- CaFeTaO5 in C2/c, #15: r2SCAN+U Fe-projected spin moment magnitude from a calculation with spin-orbit coupling 3.75 μ_B
- CaFe2NpO6 in P1, #1: r2SCAN+U Fe-projected spin moment magnitude from a calculation with spin-orbit coupling 3.38 μ_B, Np-projected spin moment magnitude from a calculation with spin-orbit coupling 1.02 μ_B, total spin moment (SOC included) 0.94 μB per formula unit
- LiBiUS4 in Imma: r2SCAN+rVV10 U-projected spin moment magnitude from a calculation with spin-orbit coupling 1.80 μ_B
- MnAuGa in Immm, #71: r²SCAN Mn-projected spin moment magnitude from a calculation with spin-orbit coupling 4.15 μ_B
- YCrPt6 in P4/mmm, #123: r²SCAN Cr-projected spin moment magnitude from a calculation with spin-orbit coupling 3.22 μ_B
- Y8SiBi5 in I-4, #82: r2SCAN+rVV10 Y-projected spin moment magnitude from a calculation with spin-orbit coupling 0.28 μ_B, total spin moment (SOC included) 4.83 μB per formula unit
- KHgCdF6 in P312: r²SCAN Hg-projected spin moment magnitude from a calculation with spin-orbit coupling 0.29 μ_B, total spin moment (SOC included) 0.97 μB per formula unit
- HfCo2Ga3 in P6/mmm, #191: r²SCAN Co-projected spin moment magnitude from a calculation with spin-orbit coupling 0.53 μ_B
- Ca2RhIr3Sb4 in P-4m2, #115: r²SCAN Rh-projected spin moment magnitude from a calculation with spin-orbit coupling 0.22 μ_B, total spin moment (SOC included) 0.35 μB per formula unit
- YCrWO6 in P-31c, #163: r2SCAN+U Cr-projected spin moment magnitude from a calculation with spin-orbit coupling 2.42 μ_B, total spin moment (SOC included) 3.00 μB per formula unit
- U3Fe2Ge7 in Cmmm, #65: r²SCAN Fe-projected spin moment magnitude from a calculation with spin-orbit coupling 1.58 μ_B, total spin moment (SOC included) 4.03 μB per formula unit
- K2PaTiTe4 in P2/m: r2SCAN+rVV10 Pa-projected spin moment magnitude from a calculation with spin-orbit coupling 1.02 μ_B, Ti-projected spin moment magnitude from a calculation with spin-orbit coupling 1.43 μ_B